First-principles data

Within ωB97X-D3(BJ), gaseous Ir(OMe)2 (name: dimethoxoiridium) (remark: a ground state's spin is unsure) is found to have an iridium–oxygen distance (centre to ligand) of 1.800 angstrom and an O-Ir-O bond angle of 178 °.
Within ωB97X-D3(BJ), the reactant complex of the gas-phase ligand exchange Ir(acac)(CO)2 + Al(C2H5)3 → Ir(C2H5)(CO)2 + Al(C2H5)2(acac) (singlet; acac: acetylacetonate) is found to have an Ir-O internuclear distance for the bond broken in going from reactants to products of 2.07 angstrom, an iridium-oxygen bond order from Mayer analysis for the bond that the reaction breaks of 0.71, an Al-C internuclear distance for the bond broken in going from reactants to products of 1.98 angstrom, an aluminum-carbon bond order from Mayer analysis for the bond that the reaction breaks of 1.04, a r(Ir–C) for the bond made in the reaction of 3.49 angstrom and an Ir-C MBO (bond formed on reaction) of 0.00.
gaseous Ir(O2CH)2⁻ (singlet, anion of: bis(formato)iridium) was studied in ωB97X-D3(BJ) (remark: a ground state's spin is unsure), where its iridium–oxygen distance (centre to ligand) equals 2.136 angstrom, its minimum bond angle θ(O–Ir–O) equals 61 ° and its largest ∠O–Ir–O equals 180 °.
Within ωB97X-D3(BJ), the gas-phase protolysis IrCl(CO)3 + HCOOH → Ir(HCOO)(CO)3 + HCl is found to have a new Ir–O bond length in the first product of 2.04 angstrom, a BO_Mayer(Ir–O) of the new bond in product 1 of 0.55, a Hirshfeld charge q(Ir) in the first product of 0.06 e, a length of the newly formed H–Cl bond in the second product of 1.28 angstrom and a Mayer bond index for the H-Cl bond formed in the second product of 0.99.
gaseous IrO2F⁻ (doublet, anion of: fluorodioxoiridium) was studied in ωB97X-D3(BJ), where its iridium–oxygen distance (centre to ligand) equals 1.725 angstrom, its Ir–F interatomic distance equals 1.930 angstrom, its bond angle ∠(F–Ir–O) equals 118 ° and its O-Ir-O bond angle equals 124 °.
Within ωB97X-D3(BJ), gaseous IrO2Cl2⁻ (singlet, anion of: dichlorodioxoiridium) is found to have an iridium–oxygen distance (centre to ligand) of 1.689 angstrom, an iridium–chlorine distance (centre to ligand) of 2.371 angstrom, a Cl-Ir-Cl bond angle of 180 °, a bond angle ∠(Cl–Ir–O) of 90 ° and an O-Ir-O bond angle of 180 °.
gaseous Ir(acac)(cod)⁻ (doublet, anion of: (acetylacetonato)(1,5-cyclooctadiene)iridium) was studied in ωB97X-D3(BJ), where its iridium–oxygen distance (centre to ligand) equals 2.021 angstrom, its min. Ir-C distance (centre to ligand) equals 2.069 angstrom, its longest centre–ligand distance r_max(Ir–C) equals 2.086 angstrom, its O-Ir-O bond angle equals 93 ° and its O-Ir-cod angle equals 133 degrees.
Within ωB97X-D3(BJ), an intermediate of the gas-phase silylation Ir(acac)(cod) + SiH4 → Ir(SiH3)(cod) + Hacac (singlet, whose only reacting bonds are the old Ir-O and the new Ir-Si; Hacac: acetylacetone (enol), acac: acetylacetonate, cod: 1,5-cyclooctadiene) is found to have an Ir-O internuclear distance for the bond broken in going from reactants to products of 2.07 angstrom, an iridium-oxygen bond order from Mayer analysis for the bond that the reaction breaks of 0.77, a H-Si internuclear distance for the bond broken in going from reactants to products of 2.40 angstrom, a hydrogen-silicon bond order from Mayer analysis for the bond that the reaction breaks of 0.13, a r(Ir–Si) for the bond made in the reaction of 2.35 angstrom and an Ir-Si MBO (bond formed on reaction) of 0.97.
gaseous Ir(acac)(C4H6) (C4H6: butadiene, acac: acetylacetonato) was studied in PBE0-D3(BJ), where its Ir-L bond length (L bound through O) equals 2.026 angstrom, its d_min(Ir-C), central atom to ligand equals 2.072 angstrom, its upper end of the range of central Ir to ligand C distances equals 2.098 angstrom, its q_IAO of the central Ir equals 0.72 e and its q(Ir) of the central atom from Bader analysis equals 0.79 e.
Within ωB97X-D3(BJ), gaseous Ir(OMe)3 (name: trimethoxoiridium) is found to have an iridium–oxygen distance (centre to ligand) of 1.838 angstrom and an O-Ir-O bond angle of 120 °.
Within ωB97X-D3(BJ), gaseous IrOCl3 (name: trichlorooxoiridium) is found to have an Ir–O interatomic distance of 1.657 angstrom, an iridium–chlorine distance (centre to ligand) of 2.220 angstrom, a Cl-Ir-Cl bond angle of 98 °, a θ_min(Cl–Ir–O) of 119 ° and a largest Cl–Ir–O bond angle of 120 °.
Within ωB97X-D3(BJ), gaseous IrO3⁺ (singlet, cation of: iridium trioxide) is found to have an iridium–oxygen distance (centre to ligand) of 1.660 angstrom and an O-Ir-O bond angle of 120 °.
Within ωB97X-D3(BJ), the reactant complex of the gas-phase ligand exchange Ir(acac)(CO)2 + BCl3 → IrCl(CO)2 + BCl2OC(CH3)(CHC(CH3)(O)) (singlet; acac: acetylacetonate) is found to have an Ir-O internuclear distance for the bond broken in going from reactants to products of 2.09 angstrom, an iridium-oxygen bond order from Mayer analysis for the bond that the reaction breaks of 0.59, a B-Cl internuclear distance for the bond broken in going from reactants to products of 1.84 angstrom, a boron-chlorine bond order from Mayer analysis for the bond that the reaction breaks of 1.11, a r(Ir–Cl) for the bond made in the reaction of 3.11 angstrom and an Ir-Cl MBO (bond formed on reaction) of 0.12.
an intermediate of the gas-phase ligand exchange Ir(acac)(CO)2 + Al(CH3)2Cl → IrCl(CO)2 + Al(acac)(CH3)2 (singlet, with both the old and the new bonds; acac: acetylacetonate) was studied in ωB97X-D3(BJ), where its Ir-O internuclear distance for the bond broken in going from reactants to products equals 2.05 angstrom, its iridium-oxygen bond order from Mayer analysis for the bond that the reaction breaks equals 0.36, its Al-Cl internuclear distance for the bond broken in going from reactants to products equals 2.35 angstrom, its aluminum-chlorine bond order from Mayer analysis for the bond that the reaction breaks equals 0.57, its r(Ir–Cl) for the bond made in the reaction equals 2.38 angstrom and its Ir-Cl MBO (bond formed on reaction) equals 0.50.
Within ωB97X-D3(BJ), the gas-phase protolysis IrCp(CO)2 + HCOOH → Ir(HCOO)(CO)2 + CpH is found to have a new Ir–O bond length in the first product of 2.12 angstrom, a BO_Mayer(Ir–O) of the new bond in product 1 of 0.88, a Hirshfeld charge q(Ir) in the first product of 0.12 e, a length of the newly formed H–C bond in the second product of 1.11 angstrom and a Mayer bond index for the H-C bond formed in the second product of 0.92.
Within ωB97X-D3(BJ), the gas-phase reaction IrH(CO)4 + HCOOH → Ir(HCOO)(CO)4 + H2 is found to have a new Ir–O bond length in the first product of 2.07 angstrom, a BO_Mayer(Ir–O) of the new bond in product 1 of 0.54, a Hirshfeld charge q(Ir) in the first product of 0.11 e, a d(H–H) of the new bond in the second product of 0.76 angstrom and a MBO(H–H) for the new bond in product 2 of 1.00.
Within ωB97X-D3(BJ), an intermediate of the gas-phase silylation Ir(acac)(CO)2 + SiH4 → Ir(SiH3)(CO)2 + Hacac (singlet, whose only reacting bonds are the old Ir-O and the new Ir-Si; Hacac: acetylacetone (enol), acac: acetylacetonate) is found to have an Ir-O internuclear distance for the bond broken in going from reactants to products of 2.07 angstrom, an iridium-oxygen bond order from Mayer analysis for the bond that the reaction breaks of 0.74, a H-Si internuclear distance for the bond broken in going from reactants to products of 2.66 angstrom, a hydrogen-silicon bond order from Mayer analysis for the bond that the reaction breaks of 0.07, a r(Ir–Si) for the bond made in the reaction of 2.36 angstrom and an Ir-Si MBO (bond formed on reaction) of 0.93.
Within ωB97X-D3(BJ), the gas-phase ligand exchange Ir(acac)(CO)2 + Al(C2H5)3 → Ir(C2H5)(CO)2 + Al(C2H5)2(acac) (acac: acetylacetonate) is found to have a distance between the Ir and O atoms of the reacting bond in the first reactant of 2.04 angstrom, a Mayer bond order in reactant 1 of the Ir–O bond involved in the reaction of 0.94, a Hirshfeld charge of Ir in the first reactant of 0.09 e, a bond distance d(Al–C) (reactant 2, reacting bond) of 1.96 angstrom, a Mayer's bond order for the reacting aluminum-carbon bond in the second-listed reactant of 1.03 and a Hirshfeld atomic charge q(Al) in the second reactant of 0.57 e.
the reactant complex of the gas-phase ligand exchange Ir(acac)(cod) + AlH3 → IrH(cod) + AlH2(acac) (singlet; acac: acetylacetonate, cod: 1,5-cyclooctadiene) was studied in ωB97X-D3(BJ), where its Ir-O internuclear distance for the bond broken in going from reactants to products equals 2.03 angstrom, its iridium-oxygen bond order from Mayer analysis for the bond that the reaction breaks equals 1.00, its Al-H internuclear distance for the bond broken in going from reactants to products equals 1.60 angstrom, its aluminum-hydrogen bond order from Mayer analysis for the bond that the reaction breaks equals 0.91, its r(Ir–H) for the bond made in the reaction equals 3.17 angstrom and its Ir-H MBO (bond formed on reaction) equals 0.03.
Within ωB97X-D3(BJ), gaseous IrOCl4 (name: tetrachlorooxoiridium) is found to have an Ir–O interatomic distance of 1.672 angstrom, a min. Ir-Cl distance (centre to ligand) of 2.193 angstrom, a longest centre–ligand distance r_max(Ir–Cl) of 2.301 angstrom, a minimum bond angle θ(Cl–Ir–Cl) of 88 °, a largest ∠Cl–Ir–Cl of 169 ° and a θ_min(Cl–Ir–O) of 95 °.
gaseous Ir(hfac)(C2H4)2 (name: bis(ethylene)(hexafluoroacetylacetonato)iridium) was studied in ωB97X-D3(BJ), where its iridium–oxygen distance (centre to ligand) equals 2.072 angstrom, its iridium–carbon distance (centre to ligand) equals 2.095 angstrom, its C2H4-Ir-C2H4 angle equals 97 degrees, its smallest C2H4-Ir-O angle equals 87 degrees, its largest C2H4-Ir-O angle equals 177 degrees and its O-Ir-O bond angle equals 90 °.
the transition state of the gas-phase ligand exchange Ir(acac)(CO)2 + SiH2Cl2 → IrH(CO)2 + SiHCl2OC(CH3)(CHC(CH3)(O)) (singlet path; acac: acetylacetonate) was studied in ωB97X-D3(BJ), where its breaking Ir–O bond length equals 2.07 angstrom, its bond order (Mayer) of the Ir–O bond undergoing cleavage equals 0.47, its breaking Si–H bond length equals 1.56 angstrom, its bond order (Mayer) of the Si–H bond undergoing cleavage equals 0.68, its d(Ir–H) of the forming bond equals 1.81 angstrom and its BO_Mayer(Ir–H) of the forming bond equals 0.30.
the gas-phase protolysis Ir(EtCp)(chd) + HCOOH → Ir(HCOO)(chd) + EtCpH (EtCpH: 1-ethylcyclopentadiene, chd: 1,3-cyclohexadiene) was studied in ωB97X-D3(BJ), where its new Ir–O bond length in the first product equals 2.16 angstrom, its BO_Mayer(Ir–O) of the new bond in product 1 equals 0.81, its Hirshfeld charge q(Ir) in the first product equals 0.19 e, its length of the newly formed H–C bond in the second product equals 1.11 angstrom and its Mayer bond index for the H-C bond formed in the second product equals 0.92.
the gas-phase oxygen transfer Ir(EtCp) + N2O → IrO(EtCp) + N2 was studied in ωB97X-D3(BJ), where its new Ir–O bond length in the first product equals 1.71 angstrom, its BO_Mayer(Ir–O) of the new bond in product 1 equals 2.09 and its Hirshfeld charge q(Ir) in the first product equals 0.16 e.
gaseous Ir(hfac)(cod) (name: (1,5-cyclooctadiene)(hexafluoroacetylacetonato)iridium) was studied in ωB97X-D3(BJ), where its iridium–oxygen distance (centre to ligand) equals 2.074 angstrom, its min. Ir-C distance (centre to ligand) equals 2.084 angstrom, its longest centre–ligand distance r_max(Ir–C) equals 2.097 angstrom, its O-Ir-O bond angle equals 90 ° and its O-Ir-cod angle equals 135 degrees.
the gas-phase ligand exchange Ir(hfac)(CO)2 + AlH3 → IrH(CO)2 + AlH2(hfac) (hfac: hexafluoroacetylacetonate) was studied in ωB97X-D3(BJ), where its distance between the Ir and O atoms of the reacting bond in the first reactant equals 2.05 angstrom, its Mayer bond order in reactant 1 of the Ir–O bond involved in the reaction equals 0.88, its Hirshfeld charge of Ir in the first reactant equals 0.10 e, its bond distance d(Al–H) (reactant 2, reacting bond) equals 1.59 angstrom, its Mayer's bond order for the reacting aluminum-hydrogen bond in the second-listed reactant equals 0.95 and its Hirshfeld atomic charge q(Al) in the second reactant equals 0.49 e.
Within ωB97X-D3(BJ), gaseous IrOCl2 (name: dichlorooxoiridium) is found to have an Ir–O interatomic distance of 1.657 angstrom, an iridium–chlorine distance (centre to ligand) of 2.187 angstrom, a Cl-Ir-Cl bond angle of 119 °, a θ_min(Cl–Ir–O) of 120 ° and a largest Cl–Ir–O bond angle of 121 °.
gaseous IrO2I⁺ (doublet, cation of: iododioxoiridium) was studied in ωB97X-D3(BJ), where its iridium–oxygen distance (centre to ligand) equals 1.655 angstrom, its Ir–I interatomic distance equals 2.456 angstrom, its bond angle ∠(I–Ir–O) equals 111 ° and its O-Ir-O bond angle equals 137 °.
Within ωB97X-D3(BJ), gaseous IrO2Cl⁺ (doublet, cation of: chlorodioxoiridium) is found to have an iridium–oxygen distance (centre to ligand) of 1.651 angstrom, an Ir–Cl interatomic distance of 2.128 angstrom, a bond angle ∠(Cl–Ir–O) of 116 ° and an O-Ir-O bond angle of 128 °.
the gas-phase oxygen transfer Ir(MeCp) + N2O → IrO(MeCp) + N2 was studied in ωB97X-D3(BJ), where its new Ir–O bond length in the first product equals 1.71 angstrom, its BO_Mayer(Ir–O) of the new bond in product 1 equals 2.09 and its Hirshfeld charge q(Ir) in the first product equals 0.15 e.
the reactant complex of the gas-phase ligand exchange Ir(acac)(CO)2 + Al(CH3)2Cl → IrCl(CO)2 + Al(acac)(CH3)2 (singlet; acac: acetylacetonate) was studied in ωB97X-D3(BJ), where its Ir-O internuclear distance for the bond broken in going from reactants to products equals 2.07 angstrom, its iridium-oxygen bond order from Mayer analysis for the bond that the reaction breaks equals 0.72, its Al-Cl internuclear distance for the bond broken in going from reactants to products equals 2.17 angstrom, its aluminum-chlorine bond order from Mayer analysis for the bond that the reaction breaks equals 0.98, its r(Ir–Cl) for the bond made in the reaction equals 3.54 angstrom and its Ir-Cl MBO (bond formed on reaction) equals 0.05.
gaseous IrOF4⁻ (triplet, anion of: tetrafluorooxoiridium) was studied in ωB97X-D3(BJ), where its Ir–O interatomic distance equals 1.716 angstrom, its iridium–fluorine distance (centre to ligand) equals 1.933 angstrom, its minimum bond angle θ(F–Ir–F) equals 89 °, its largest ∠F–Ir–F equals 162 ° and its bond angle ∠(F–Ir–O) equals 99 °.